First-principles data

Task: estimate the r2SCAN+rVV10 result for cubic ScS(100) on orthorhombic BaTiO₃(100).
Answer: shortest distance across 2.10 Å and interface dipole -1.48 eV